Ta3NbPt (space group Cm)
functional: optB88-vdW
remark: doubtful: it includes the strain energy of another functional's geometry
formation energy: -0.21 eV/atom

Li2TlAlSe2S2 (space group C2)
functional: PBEsol
shear modulus (Hill average): 16.41 GPa
Young's modulus (Hill average): 43.32 GPa
Poisson's ratio (Hill average): 0.320
longitudinal speed of sound in a polycrystal: 3.813 km/s
transverse speed of sound in a polycrystal: 1.962 km/s

BeAl2SiP4 (space group I-42m)
functional: r²SCAN
hole mass (harmonic mean over directions): 0.354 m_e

ordered Cd0.75Hg0.25S0.75Te0.25 (space group Pc)
functional: PBEsol
bulk modulus: 55 GPa

Co4Si (space group I4/m)
functional: r²SCAN
remark: without LO-TO splitting
highest zone-center phonon: 329 cm-1

magnesium thioaluminate (MgAl2S4) (space group R-3m)
functional: rev-vdW-DF2
lowest optical phonon at the zone centre (negative if imaginary): 57.31 cm⁻¹
mean lattice thermal conductivity at 300 K: 16.14 W/(m K)
lattice thermal conductivity across the c axis at 300 K: 23.19 W/(m K)
mean lattice thermal conductivity at 300 K with a single isotope of each element: 16.35 W/(m K)

TiNbRh2Pt2Zn2 (space group C222)
functional: PBEsol
remark: without LO-TO splitting
highest zone-center phonon: 278 cm-1

B1 calcium monoselenide, +0.5% strain applied along the [111] axis
functional: LDA
energy relative to the unstrained cell: 0.137 meV/atom
uniaxial stress, positive in tension: 0.376 GPa

Ca2AuO2Cl (space group R-3m), using the Ca2AuO2Br cell parameters
functional: HSEsol
calculated band gap: 4.11 eV

MnAl2S2Se2 (space group P1)
functional: HSE06
highest zone-centre vibration of the computed cell: 431.2 cm⁻¹
largest spin moment on one atom: 4.501 μB

TlInS (space group Cmcm), using the KInS cell parameters
functional: HISS
density of states within about 0.2 eV of the Fermi level: 0.096 states/eV per atom

Li2GaF5 (space group P4/mmm)
functional: HSE06
remark: without LO-TO splitting
highest zone-center phonon: 685 cm-1